Simulation summary

HSE06 run on Si_C near the SiO2/4H-SiC polar-face interfaces (model 3), SiC side of interface 1 between Si-face 4H-SiC(0001) and SiO2, depth 3.8 Å, site with bonds to 4 Si (remark: one site in one model; this method missed its lab check) finished: ε(+1/0) − E_VBM, 4H-SiC = 0.28 eV, +1/0 defect level measured down from the conduction-band bottom of 4H-SiC = 2.86 eV, E(+1/0) − E_V, with E_V of amorphous SiO2 = 2.75 eV, (+1/0) charge transition level below the CBM of amorphous SiO2 = 4.73 eV